DFT results

Crystal  Space group  Case  Theory  Remark  Result
Sr4Fe4O11  Cmmm  S_O (site 1 of 3), site fraction 1/22  SCAN+rVV10  not the ground state  density of states within about 0.4 eV of the Fermi level 0.147 states/eV per atom; spin polarisation near the Fermi level -48.71 %; net spin moment of the cell 33.55 μB; largest spin moment on one atom 3.971 μB
Zr5In3  -  (110) film, about 8 Å thick ({101} on the underlying tetragonal axes), with Al for the outermost In  DFT-PBEsol  -  mean distance to the nearest neighbour 2.994 Å; height between the outermost atoms 5.248 Å; distance from a replaced site to the nearest atom of the rest of the film 2.995 Å